Simulation summary

crystal, method, remark, result
CaF₂(110) grown on SiS₂(010), r2SCAN+rVV10, -, work of separation W_sep 0.217 J/m2; shortest interfacial contact distance 3.12 Å; dipole-induced potential shift at the interface -0.0145 eV
"junction between β-In₀.₅Ga₁.₅O₃ and β-Al₀.₇₅In₀.₂₅GaO₃, coherently strained to (001)-oriented β-In₀.₂₅Ga₁.₇₅O₃", a dielectric-dependent hybrid + SOC, -, conduction band offset ΔE_c (positive if lower in the first layer) 0.653 eV; computed energy gap of the first layer 4.56 eV; computed energy gap of the second layer 5.30 eV
IrGe(001) grown on cubic ZnS(100), r2SCAN+rVV10, -, shortest interfacial contact distance 2.37 Å; dipole-induced potential shift at the interface 0.0346 eV
Ba₃SiO₅(001) grown on hexagonal CdSe(11-20), r2SCAN+rVV10, -, work of separation W_sep 0.823 J/m2; shortest interfacial contact distance 2.11 Å; dipole-induced potential shift at the interface -2.33 eV
Mo₂N(001) grown on Ba₃Nb₂O₈(0001), r2SCAN+rVV10, -, shortest interfacial contact distance 2.16 Å
Al(100) grown on Zn₂SnO₄(001) [spinel (100)], r2SCAN+rVV10, this method failed a lab check: work of separation, work of separation W_sep 2.39 J/m2
LaSb(100) grown on ZrSi₂(010), r2SCAN+rVV10, -, work of separation W_sep 1.46 J/m2; shortest interfacial contact distance 2.92 Å; junction contact potential -0.385 eV
In(110) grown on CaTe(100), r2SCAN+rVV10, -, shortest interfacial contact distance 3.09 Å; dipole-induced potential shift at the interface 0.468 eV